Compound	Symmetry	Functional	Remark	net spin moment [μB/atom]
half-Heusler NiScSb	-	r2SCAN	-	0.00
L12 Pb3Na	-	r2SCAN	-	0.00
defect chalcopyrite Al2HgS4	-	PBE	-	0.00
LaB2O4Cl	C2, #5	r2SCAN	-	0.00
GeH4	I41/amd, #141	r²SCAN+rVV10	-	0.00
CrF4	P21/c, #14	r²SCAN+U	-	0.00
Mo4NaO6	P4/mbm, #127	r2SCAN	-	0.00
DyRhIn5	P4/mmm	r2SCAN	4f moments left out	0.00
Ti2MnAl	F-43m	PBEsol	-	0.00
Sn2Mn2Ca	I4/mmm, #139	r2SCAN	-	0.00
K3(CO3)F	R-3c	PBE0	-	0.00
CsK2P	P-3m1	r2SCAN	-	0.00
Ag2S	Cmcm	r2SCAN	-	0.00
RbCu2F6	I41/amd	r2SCAN	-	0.00
SnBeO3	R-3c, #167	PBE	-	0.00
HAsO3	P1	r²SCAN+rVV10	-	0.00